K2ZrI4Cl2 [C2/m] by DFT-HSE06 -> calculated direct gap Eg^dir 2.62 eV, calculated fundamental gap including spin–orbit effects 2.55 eV, calculated smallest direct gap including spin–orbit coupling (SOC) 2.55 eV
CuMg2O3 [C2/m] by DFT-r2SCAN -> C11 348 GPa, C12 122 GPa, C13 82.6 GPa, C22 332 GPa, C23 104 GPa, C33 223 GPa
Rb4MgBr6 [R-3c] by r2SCAN+rVV10 shifted to the HSE06 gap -> static refractive index n(0) 1.68, high-frequency dielectric constant 2.81, refractive index at 589 nm 1.70, optical birefringence (λ → ∞) 0.008, Δn at 589 nm 0.008, Abbe number 38
Cs4RbNaSb2 [P-6m2] by DFT-HSE06 -> calculated direct gap Eg^dir 0.88 eV, calculated fundamental gap including spin–orbit effects 0.56 eV, calculated smallest direct gap including spin–orbit coupling (SOC) 0.70 eV
Sc2NiAg [P4/mmm] by DFT-r2SCAN -> interband contribution to ε2 at 3 eV 10, interband contribution to ε2 at 5 eV 5.7
CsTaS3 [P63mc] by r2SCAN+rVV10 -> calculated band gap 0.55 eV
CaSc2Cu4Si4 [Immm] by DFT-r2SCAN -> free-carrier plasma energy without interband screening 3.35 eV, minimum unscreened plasma energy over polarizations 1.98 eV, lowest-energy plasmon 16.13 eV, solar absorptance at zero transmittance 50 %, daylight transmission at 10 nm thickness 22 %, spectral width of the indefinite-permittivity range 0.00 eV
Rh2Pt9Cu [P4/mmm] by DFT-r2SCAN -> mean atoms-in-molecules (AIM) basin volume for Rh 13.3 Å^3, mean atoms-in-molecules (AIM) basin volume for Pt 15.6 Å^3, mean atoms-in-molecules (AIM) basin volume for Cu 9.9 Å^3
La4Mg3Ni2 [P2/m] by DFT-r2SCAN -> D(EF) 0.96 per eV per atom
Li2VF5 [C2/c] by r2SCAN+U -> rigidity modulus 29.9 GPa, Young's modulus E 76.9 GPa, negative ratio of transverse to axial strain 0.29, mass density 3.18 g cm⁻³, bulk modulus under hydrostatic loading 58.1 GPa, elastic anisotropy (universal index) 0.50
ZnIn2O4 [Pnma] by DFT-r2SCAN -> main component Vzz of the EFG tensor at Zn 19.6 ×10²¹ V/m², ηQ(Zn) 0.49, absolute value of eQV_zz/h at the zinc nucleus 57.7 MHz, highest nuclear quadrupole resonance frequency of zinc 16.6 MHz
Ag6SnBi [Pmm2] by DFT-r2SCAN -> Fermi-level density of states g(EF) in the presence of SOC 0.22 per eV per atom